First-principles data

According to HSE, a Sn-on-In substitution (Sn$_\text{In}$) in Ba$_2$InSbSe$_5$ [Cmc2$_1$, No. 36] (remark: further charges may be stable; By its imaginary polar vibration the perfect crystal would distort at 0 K, and these numbers are for the undistorted form) has a transition level above valence band (+1/-1) of 1.17 eV and a transition level below conduction band (+1/-1) of 0.31 eV.